Computed values

| Formula | Symmetry | Functional | Pb-site bond length averaged over the 3 nearest neighbours [Å] |
|---|---|---|---|
| Ca2Fe2Pb2C | C2/m | DFT (PBEsol) | 2.571 |
| PbSbF5 | Cc | rev-vdW-DF2 | 2.516 |